{"compound": "Mg3Cd2O5", "space_group": "C2/m", "method": "HSE06", "ΔEf [eV per atom]": -2.0}
{"compound": "V2CGe", "space_group": "C2/m", "method": "SevenNet-0 (machine-learned potential)", "remark": "doubtful", "ΔEf [eV per atom]": -0.5}
{"compound": "BSi2P", "space_group": "I-42d", "method": "LAK", "remark": "doubtful: it includes the strain energy of another functional's geometry", "ΔEf [eV per atom]": -0.2}
{"compound": "Sc4AlC2Sb", "space_group": "P-6m2", "method": "r2SCAN", "ΔEf [eV per atom]": -0.7}
{"compound": "MnCoNi2Te8", "space_group": "C2/m", "method": "PET-OMat-S (machine-learned potential)", "remark": "not the ground state; doubtful: it includes the strain energy of another functional's geometry", "ΔEf [eV per atom]": -0.2}
{"compound": "CaMn2Bi2", "space_group": "P-3m1", "method": "SevenNet-0 (machine-learned potential)", "remark": "not the ground state", "ΔEf [eV per atom]": 0.0}
{"compound": "YRh3Al2", "space_group": "P6/mmm", "method": "r2SCAN", "ΔEf [eV per atom]": -0.9}
{"compound": "PdCu2Al", "space_group": "F-43m", "method": "PET-OMat-S (machine-learned potential)", "ΔEf [eV per atom]": -0.4}
{"compound": "CuHg2AlS4", "space_group": "I-4", "method": "HSE06", "remark": "doubtful: it includes the strain energy of another functional's geometry", "ΔEf [eV per atom]": -0.6}
{"compound": "Ti3VC2P2", "space_group": "P3m1", "method": "MS1", "remark": "doubtful: it includes the strain energy of another functional's geometry", "ΔEf [eV per atom]": -1.0}
{"compound": "HfZrMoCu", "space_group": "F-43m", "method": "PET-OMat-S (machine-learned potential)", "ΔEf [eV per atom]": -0.1}
{"compound": "LaPd3Si", "space_group": "P4mm", "method": "LDA", "remark": "doubtful: it includes the strain energy of another functional's geometry", "ΔEf [eV per atom]": -0.9}
{"compound": "Rb2AuCl", "space_group": "Cmcm", "method": "MS2", "remark": "doubtful: it includes the strain energy of another functional's geometry", "ΔEf [eV per atom]": -1.1}
{"compound": "HfTaNb", "space_group": "Imma", "method": "PBEsol", "ΔEf [eV per atom]": 0.1}
{"compound": "Cd4HgTe5", "space_group": "Imm2", "method": "PET-MAD-S 1.6 (machine-learned potential)", "ΔEf [eV per atom]": -0.5}
{"compound": "CaPt3Si", "space_group": "I4mm", "method": "PET-OMat-S (machine-learned potential)", "ΔEf [eV per atom]": -0.9}
{"compound": "Mg3GeN", "space_group": "Pm-3m", "method": "TM", "ΔEf [eV per atom]": -0.5}
{"compound": "Mg2TiO4", "space_group": "P-3m1", "method": "r²SCAN+rVV10", "ΔEf [eV per atom]": -3.1, "experiment": "Mg2TiO4 (Fd-3m): formation enthalpy = -2164 kJ/mol (298 K)"}
{"compound": "Pt2NiRu5", "space_group": "I4/mmm", "method": "MS0", "remark": "doubtful: it includes the strain energy of another functional's geometry", "ΔEf [eV per atom]": 0.1}
{"compound": "InGaAl2Sb4", "space_group": "C2/m", "method": "OFR2", "remark": "doubtful: it includes the strain energy of another functional's geometry", "ΔEf [eV per atom]": 0.0}
{"compound": "Pb3Si5", "space_group": "Cm", "method": "LAK", "ΔEf [eV per atom]": 0.4}
{"compound": "Sr2ScSbO6", "space_group": "R-3", "method": "PBEsol", "ΔEf [eV per atom]": -2.8}
{"compound": "BaSn2Te3", "space_group": "P-3m1", "method": "PET-OMAD-S (machine-learned potential)", "ΔEf [eV per atom]": -0.7}
{"compound": "Sc3S2", "space_group": "R-3m", "method": "HSE06", "remark": "doubtful: it includes the strain energy of another functional's geometry", "ΔEf [eV per atom]": -1.7}